We ran HSE06 on an O vacancy in amorphous In-Ga-Zn oxide (In:Ga:Zn = 5:1:6) (Fermi level at the conduction band minimum, against ½O2) (remark: a learned potential made the glass; not checked against measurements) and found that its SD over samples of the formation energy at the ground-state site, q = +2 is 0.36 eV and its SD over samples of the formation energy at the ground-state site, q = 0 is 0.20 eV.
We ran r²SCAN on hydrogen interstitial (H_i) in amorphous In-Ga oxide with In:Ga = 2:1 (electron chemical potential at the CBM, ½H2 as the reservoir) (remark: a learned potential made the glass; not checked against measurements) and found that its SD over samples of the formation energy at the ground-state site, q = +1 is 0.09 eV and its standard deviation of the per-sample minimum formation energy over sites for q = -1 (non-hydride configurations excluded at q = -1) is 0.21 eV.